Simulation summary

At the HSE06 level, the (10-10) surface of Au2Cu3InSn6 [P-3m1] (11.2 Å film) (remark: doubtful: it includes the strain energy of another functional's geometry) shows a surface formation energy of 0.6 J m-2.
At the r2SCAN+SOC level, Cu2MgBa [R-3m] shows an atomic volume of 25 Å³ per atom.
According to PBEsol+D3(BJ), RbSrCl2Br [P4/mbm] (remark: doubtful: it includes the strain energy of another functional's geometry) has a formation energy of -2.4 eV/atom.
According to r2SCAN+D3(BJ), Zr3Hf2YN6 [C2/m] has a formation energy of -2.0 eV/atom.